{"formula": "surface reaction N2O(ads) → N2(ads) + O(ads) on Cp-covered Ru(0001) (1.9 Cp nm⁻²)", "case": "periodic surface cell of 1.59 square nanometres", "xc": "harmonic transition-state theory on optB88-vdW//rev-vdW-DF2", "remark": "the same calculation in rev-vdW-DF2 missed its lab check on clean surfaces' barriers", "log₁₀ of the forward rate constant kf (s⁻¹) at 200 °C": 12.2, "log₁₀ of the forward rate constant kf (s⁻¹) at 300 °C": 12.4, "log₁₀ of the forward rate constant kf (s⁻¹) at 400 °C": 12.6, "log10 of the backward rate constant in site⁻¹ s⁻¹ at 300 °C and unit coverages": -12.1, "log10 of the reactive sticking probability at 300 °C, assuming no blocking by the layer": 0.0}
{"formula": "reaction Ir(CH2CHCHCH2)(Cp)* → Ir(Cp)* + CH2CHCHCH2* on Ir(111) precovered with 7.4 O per nm²", "case": "periodic surface cell of 1.61 square nanometres", "xc": "harmonic transition-state theory on RPBE//rev-vdW-DF2", "remark": "DFT didn't follow the whole path; may be too fast, as any rise to the separated fragments isn't counted; the reactant is unbound in this method, so this means little", "log₁₀ of the forward rate constant kf (s⁻¹) at 200 °C": 2.3, "log₁₀ of the forward rate constant kf (s⁻¹) at 300 °C": 4.3, "log₁₀ of the forward rate constant kf (s⁻¹) at 400 °C": 5.7}
{"formula": "reaction Rh(cyclo[CH2CH2CHCHCH2CHCHCH])(EtCp)* → Rh(EtCp)* + cyclo[CH2CH2CHCHCH2CHCHCH]* on Rh(111)", "xc": "harmonic transition-state theory on optB88-vdW//rev-vdW-DF2", "remark": "the same calculation in rev-vdW-DF2 missed its lab check on barriers; an adsorbate's ring lies on the surface, and has nearly left its metal; DFT didn't follow the whole path", "log₁₀ of the forward rate constant kf (s⁻¹) at 200 °C": 1.8, "log₁₀ of the forward rate constant kf (s⁻¹) at 300 °C": 3.8, "log₁₀ of the forward rate constant kf (s⁻¹) at 400 °C": 5.1}